## AlB2-type vanadium diboride
r2SCAN results
elastic shear modulus: 256.3 GPa
Young's modulus of elasticity: 597 GPa
lab value: Young's modulus = 510 GPa

## SrFe$_2$Se$_4$ [I4/m, tetragonal]
r2SCAN results
maximum local moment m$_{max}$: 3.31 Bohr magnetons
saturation magnetic polarisation J$_s$: 0.00 T
lowest energy among non-FM spin configurations, referenced to FM: -501 meV per magnetic atom

## Cs$_2$Pt (cesium platinide) [P6$_3$/mmc, hexagonal], spin polarization neglected
PBE results
volumetric mass density: 6.33 g/cm^3
cohesive energy of the solid: 2.31 eV per atom

## Cs$_2$CaOsH$_6$ [Fm$\bar{3}$m, cubic]
r2SCAN results
formation energy: -0.20 eV per atom